Calculated properties

Crystal  Symmetry  System  Functional  Result
KCa(N3)3  R-3m  -  HSE06 hybrid DFT  volume 16.8 Å³/atom
NbO2I  Pnma  -  HSE06 hybrid DFT  computed least direct gap 1.90 eV
K4PbF6  R-3c  compare: mixture  LDA against the same mixture  energy in LDA above the mixture of its competing phases 63 meV per atom
U2OsAl3  P6_3/mmc  -  r2SCAN meta-GGA  magnetic moment 0.95 μB/atom
Pt2SnBi  P-6m2  (10-10) surface  PET-MAD, on a structure that it relaxed and DFT didn't  adsorption energy of C by a learned potential, which relaxed the structure 3.90 eV; adsorption energy of CH3 by a learned potential, which relaxed the structure 0.46 eV; adsorption energy of C less that of CH3 by a learned potential, which relaxed the structure 3.44 eV
LiPt  P-6m2  (10-11) surface  GGA-PBE  surface energy 1.28 J/m2
GdBrCl2  P2_1/m  -  r²SCAN+rVV10  computed least direct gap 3.02 eV
YSnI  R-3m  -  r²SCAN+rVV10  formation energy -1.03 eV/atom
LiTm2AsS2  P63/mmc  -  HSE06 hybrid DFT  formation energy -1.89 eV/atom
high-k/metal gate stack of TiC over 2.5 nm HfO2 over 0.7 nm SiO2 with 3 N incorporated in the oxygen plane and 4 Al in the contact plane  -  -  GGA-PBE  work of separation 5.86 J/m²
NbOF3 (010) surface  Imm2  -  HSE06, with the vacuum from r²SCAN+rVV10  ionisation energy by HSE06 11.00 eV; electron affinity by HSE06 at the most stable face 5.54 eV
GeO  Pca2_1  -  r²SCAN+D4  magnetic moment 0.00 μB/atom